Calculated properties

1. Si2As2S in No. 9: r²SCAN+rVV10 average volume per atom 21.8 Å³ per atom
2. InAs with 47% GaAs, doped with 10^19.2 cm⁻³ Be, grown at 500 °C with anion share 0.8 and 10^−1 bar of hydrogen, annealed at 400 °C: HSE (33% exact exchange) with PBEsol spin-orbit shift acceptor binding energy 0.0178 eV
3. lithium magnesium gallium oxide Li15Mg2Ga15O32 in No. 166: r2SCAN meta-GGA average volume per atom 8.8 Å³ per atom
4. beta-FeSe in No. 129: r²SCAN+rVV10 mass per unit volume 5.33 g/cm^3, cohesive energy 4.20 eV atom⁻¹; vs lab value: density 6.7 g/cm³ (300 K), cohesive energy 707 kJ/mol (heats of formation)